Simulation summary

baddeleyite-type HfO2, Nb(Hf)–S(O) center, charge 0, spin 1/2, on the O site with 3 Hf at a mean 2.08 Å, about C1 symmetry, nucleus: Nb with 6 O at 2.09 to 2.23 Å and 1 S at 2.31 Å, part of the defect and with the most spin
functional: DD-PBE0 on HSE06 geometries
remark: transition-metal guests' couplings missed their lab check; much of the isotropic part may be the PAW potential's error; the PAW potential put a test molecule's isotropic part far off; the orbital term is left out, and may be large
⁹³Nb Fermi contact hyperfine coupling a_iso: -213 MHz